formula, symmetry, system, method, remark, result
surface reaction Si2H6_ads + Cl_ads → SiH3SiH2_ads + HCl_ads on Si-terminated tetragonal WSi2(112), -, -, rev-vdW-DF2, "this method missed its lab check; a lower path, on which other bonds change too, may exist", "E_TS − E_IS, with the reactants adsorbed separately as the initial state 1.40 eV"
barium monogermanide, "Cmcm, no. 63", "r2SCAN structure, axes c < a < b", r²SCAN + spin-orbit coupling, -, Sharvin conductance per unit area through the (001) plane 0.141 ×10¹⁵ S/m²; Sharvin conductance per unit area through the (100) plane 0.0964 ×10¹⁵ S/m²; Sharvin conductance per unit area through the (010) plane 0.0445 ×10¹⁵ S/m²; Sharvin conductance per unit area through the (110) plane 0.0931 ×10¹⁵ S/m²; Sharvin conductance per unit area through the (101) plane 0.127 ×10¹⁵ S/m²; Sharvin conductance per unit area through the (011) plane 0.134 ×10¹⁵ S/m²
AlMe3 adsorbed on α-cristobalite SiO2(101) with 4.9 Si-CH3 per nm², -, "coverage 0.61 per nm², intact", RPBE-D3//r²SCAN+rVV10, not checked against measurements, adsorption energy with respect to half a free trimethylaluminum dimer 0.00 eV
"(NH2 + H)/GaN(10-10) at full coverage (one NH2 atop each surface Ga, one H atop each surface N)", -, "band of the wag of NH2 bonded to Ga (mixed with the rock of NH2 bonded to Ga; 6 modes per cell), 1.0 nm² cell", PBEsol, not checked against measurements, IR intensity per cell from the dynamic dipole normal to the surface 17 km/mol